Simulation summary

Task: estimate the r²SCAN+rVV10 result for monoclinic Sc<sub>5</sub>RbTe<sub>8</sub> (C2/m, monoclinic).
Answer: net spin moment 0.00 μB/atom

Task: estimate the r²SCAN result for orthorhombic Ir<sub>3</sub>RuO<sub>8</sub> (Immm, orthorhombic).
Answer: net spin moment 0.04 μB/atom

Task: estimate the r²SCAN result for YRu2Si2 (I4/mmm) (no spin).
Answer: net spin moment 0.00 μB/atom

Task: estimate the r²SCAN+U result for monoclinic CrNaSi<sub>2</sub>O<sub>6</sub> (C2/c, monoclinic) (remark: the magnetic order is undecided).
Answer: net spin moment 0.30 μB/atom